With transition-state theory on r²SCAN+rVV10 (no better than guessing on published processes), we obtain for the initial uptake of tricarbonyl(trimethylenemethane)ruthenium after the inhibitor butyl(dimethylamino)dimethylsilane (100 Pa; a layer with a one-molecule gap in each cell wherever it stays) on bare TiN(100) versus amorphous SiO2 with 4.1 OH per nm² (precursor at 10 Pa) (remark: this method missed its lab check on sticking probabilities; first steps on ideal surfaces, not a film's selectivity; one patch of a glass that a learned potential made; the reference surface relaxed to a lower form; the slab has a lower form; this approach missed its lab check on selectivity; uptake on SiO2 is rough) a decades of uptake selectivity, TiN(100) over SiO2, at 150 °C of 13.0.